Within r2SCAN, LaW2N3 in Cmmm is found to have a magnetic moment of 0.00 μB per atom.

InCuBi<sub>2</sub>O<sub>6</sub> in #61 was studied in HSE06+D3, where its magnetic moment equals 0.00 μB per atom.

OsCr<sub>2</sub>CsO<sub>6</sub> in #149 was studied in r²SCAN+U (remark: the magnetic order is undecided), where its magnetic moment equals 0.30 μB per atom.

Within r²SCAN+rVV10, ScIn3Se6 in Pmm2 is found to have a magnetic moment of 0.00 μB per atom.

Within r²SCAN+U, CrFe<sub>2</sub>NaOF<sub>8</sub> in #62 is found to have a magnetic moment of 0.00 μB per atom.

Within r2SCAN, CaF<sub>2</sub> in #136 is found to have a magnetic moment of 0.00 μB per atom.

Within optB86b-vdW, Sb<sub>2</sub>TeS<sub>2</sub> in #13 is found to have a magnetic moment of 0.00 μB per atom.

Within r2SCAN, Sr<sub>5</sub>O<sub>3</sub> in #11 is found to have a magnetic moment of 0.00 μB per atom.

NiRbO<sub>2</sub> in #122 was studied in r²SCAN+U, where its magnetic moment equals 0.00 μB per atom.

MgS in #215 was studied in r2SCAN, where its magnetic moment equals 0.00 μB per atom.

Within r²SCAN+rVV10, Sc<sub>2</sub>SeS<sub>2</sub> in #70 is found to have a magnetic moment of 0.00 μB per atom.

Within r2SCAN, InNb<sub>2</sub> in #139 is found to have a magnetic moment of 0.00 μB per atom.

ZrBi<sub>2</sub>CaS<sub>6</sub> in #5 was studied in r2SCAN, where its magnetic moment equals 0.00 μB per atom.

Within r2SCAN, SrAu4S3 in I4/m is found to have a magnetic moment of 0.00 μB per atom.

Within r2SCAN, CuSiP<sub>2</sub> in #122 is found to have a magnetic moment of 0.00 μB per atom.

WIrAu<sub>2</sub>Se<sub>6</sub> in #143 was studied in r²SCAN+rVV10, where its magnetic moment equals 0.00 μB per atom.